Simulation summary

According to scalar-relativistic r²SCAN, a neutral Sn atom interacting with a neutral W atom in vacuum (lowest-energy electronic solution found, classical scattering integral over the repulsive part of the pair potential, Sn impact on W at rest, energy as E_lab) (remark: not checked against measurements) has a nuclear stopping cross section (at 165 eV) of 438 eV Å², a nuclear stopping cross section (at 494 eV) of 847 eV Å², a nuclear stopping cross section (at 1646 eV) of 1620 eV Å² and a nuclear stopping cross section (at 4937 eV) of 2750 eV Å².

According to scalar-relativistic r²SCAN, a neutral F atom interacting with a neutral Cd atom in vacuum (lowest-energy electronic solution found, classical scattering integral over the repulsive part of the pair potential, F impact on Cd at rest, energy as E_lab) (remark: not checked against measurements) has a nuclear stopping cross section (at 117 eV) of 90.0 eV Å², a nuclear stopping cross section (at 351 eV) of 159 eV Å², a nuclear stopping cross section (at 1169 eV) of 265 eV Å² and a nuclear stopping cross section (at 3507 eV) of 369 eV Å².

At the scalar-relativistic r²SCAN level, an isolated pair of neutral Fe and Co atoms (lowest electronic state found, classical scattering by the repulsive part of the potential, Fe striking Co at rest, by laboratory energy) (remark: not checked against measurements) shows a nuclear stopping cross section (at 195 eV) of 288 eV Å², a nuclear stopping cross section (at 584 eV) of 548 eV Å², a nuclear stopping cross section (at 1948 eV) of 1000 eV Å² and a nuclear stopping cross section (at 5843 eV) of 1610 eV Å².

According to scalar-relativistic r²SCAN, an isolated pair of neutral H and Ne atoms (lowest electronic state found, classical scattering by the repulsive part of the potential, Ne striking H at rest, by laboratory energy) (remark: not checked against measurements) has a nuclear stopping cross section (at 2102 eV) of 77.4 eV Å², a nuclear stopping cross section (at 6306 eV) of 97.0 eV Å² and a nuclear stopping cross section (at 21020 eV) of 90.5 eV Å².

At the scalar-relativistic r²SCAN level, an isolated pair of neutral Ag and Re atoms (lowest electronic state found, classical scattering by the repulsive part of the potential, Re striking Ag at rest, by laboratory energy) (remark: not checked against measurements) shows a nuclear stopping cross section (at 273 eV) of 656 eV Å², a nuclear stopping cross section (at 818 eV) of 1290 eV Å², a nuclear stopping cross section (at 2726 eV) of 2550 eV Å² and a nuclear stopping cross section (at 8179 eV) of 4340 eV Å².

According to scalar-relativistic r²SCAN, a neutral Sn atom interacting with a neutral Te atom in vacuum (lowest-energy electronic solution found, classical scattering integral over the repulsive part of the pair potential, Sn impact on Te at rest, energy as E_lab) (remark: not checked against measurements) has a nuclear stopping cross section (at 193 eV) of 544 eV Å², a nuclear stopping cross section (at 579 eV) of 1060 eV Å², a nuclear stopping cross section (at 1930 eV) of 2020 eV Å² and a nuclear stopping cross section (at 5791 eV) of 3250 eV Å².

According to scalar-relativistic r²SCAN, an isolated pair of neutral Rh and Ir atoms (lowest electronic state found, classical scattering by the repulsive part of the potential, Ir striking Rh at rest, by laboratory energy) (remark: not checked against measurements) has a nuclear stopping cross section (at 287 eV) of 638 eV Å², a nuclear stopping cross section (at 860 eV) of 1300 eV Å², a nuclear stopping cross section (at 2868 eV) of 2620 eV Å² and a nuclear stopping cross section (at 8604 eV) of 4460 eV Å².

At the scalar-relativistic r²SCAN level, a neutral Ta atom interacting with a neutral W atom in vacuum (lowest-energy electronic solution found, classical scattering integral over the repulsive part of the pair potential, W impact on Ta at rest, energy as E_lab) (remark: not checked against measurements) shows a nuclear stopping cross section (at 202 eV) of 494 eV Å², a nuclear stopping cross section (at 605 eV) of 1030 eV Å², a nuclear stopping cross section (at 2016 eV) of 2110 eV Å² and a nuclear stopping cross section (at 6048 eV) of 3790 eV Å².

At the scalar-relativistic r²SCAN level, a neutral O atom interacting with a neutral Ar atom in vacuum (lowest-energy electronic solution found, classical scattering integral over the repulsive part of the pair potential, Ar impact on O at rest, energy as E_lab) (remark: not checked against measurements) shows a nuclear stopping cross section (at 350 eV) of 292 eV Å², a nuclear stopping cross section (at 1049 eV) of 520 eV Å², a nuclear stopping cross section (at 3497 eV) of 755 eV Å² and a nuclear stopping cross section (at 10491 eV) of 895 eV Å².

At the scalar-relativistic r²SCAN level, an isolated pair of neutral Ir and Bi atoms (lowest electronic state found, classical scattering by the repulsive part of the potential, Ir striking Bi at rest, by laboratory energy) (remark: not checked against measurements) shows a nuclear stopping cross section (at 192 eV) of 585 eV Å², a nuclear stopping cross section (at 576 eV) of 1180 eV Å², a nuclear stopping cross section (at 1920 eV) of 2310 eV Å² and a nuclear stopping cross section (at 5759 eV) of 4000 eV Å².

According to scalar-relativistic r²SCAN, a neutral B atom interacting with a neutral Pb atom in vacuum (lowest-energy electronic solution found, classical scattering integral over the repulsive part of the pair potential, Pb impact on B at rest, energy as E_lab) (remark: not checked against measurements) has a nuclear stopping cross section (at 2017 eV) of 548 eV Å², a nuclear stopping cross section (at 6050 eV) of 945 eV Å², a nuclear stopping cross section (at 20167 eV) of 1520 eV Å² and a nuclear stopping cross section (at 60502 eV) of 2050 eV Å².

At the scalar-relativistic r²SCAN level, a neutral H atom interacting with a neutral Os atom in vacuum (lowest-energy electronic solution found, classical scattering integral over the repulsive part of the pair potential, H impact on Os at rest, energy as E_lab) (remark: not checked against measurements) shows a nuclear stopping cross section (at 101 eV) of 1.24 eV Å², a nuclear stopping cross section (at 302 eV) of 1.86 eV Å², a nuclear stopping cross section (at 1005 eV) of 2.42 eV Å² and a nuclear stopping cross section (at 3016 eV) of 2.68 eV Å².

According to scalar-relativistic r²SCAN, an isolated pair of neutral Fe and W atoms (lowest electronic state found, classical scattering by the repulsive part of the potential, W striking Fe at rest, by laboratory energy) (remark: not checked against measurements) has a nuclear stopping cross section (at 429 eV) of 588 eV Å², a nuclear stopping cross section (at 1288 eV) of 1180 eV Å², a nuclear stopping cross section (at 4292 eV) of 2350 eV Å² and a nuclear stopping cross section (at 12876 eV) of 3930 eV Å².

According to scalar-relativistic r²SCAN, a neutral Sc atom interacting with a neutral Tl atom in vacuum (lowest-energy electronic solution found, classical scattering integral over the repulsive part of the pair potential, Sc impact on Tl at rest, energy as E_lab) (remark: not checked against measurements) has a nuclear stopping cross section (at 122 eV) of 174 eV Å², a nuclear stopping cross section (at 366 eV) of 319 eV Å², a nuclear stopping cross section (at 1220 eV) of 578 eV Å² and a nuclear stopping cross section (at 3660 eV) of 916 eV Å².

At the scalar-relativistic r²SCAN level, an isolated pair of neutral Cd and Lu atoms (lowest electronic state found, classical scattering by the repulsive part of the potential, Cd striking Lu at rest, by laboratory energy) (remark: not checked against measurements) shows a nuclear stopping cross section (at 164 eV) of 409 eV Å², a nuclear stopping cross section (at 493 eV) of 787 eV Å², a nuclear stopping cross section (at 1642 eV) of 1530 eV Å² and a nuclear stopping cross section (at 4927 eV) of 2600 eV Å².

At the scalar-relativistic r²SCAN level, a neutral Li atom interacting with a neutral Ge atom in vacuum (lowest-energy electronic solution found, classical scattering integral over the repulsive part of the pair potential, Li impact on Ge at rest, energy as E_lab) (remark: not checked against measurements) shows a nuclear stopping cross section (at 110 eV) of 29.1 eV Å², a nuclear stopping cross section (at 329 eV) of 44.5 eV Å², a nuclear stopping cross section (at 1096 eV) of 58.4 eV Å² and a nuclear stopping cross section (at 3287 eV) of 66.6 eV Å².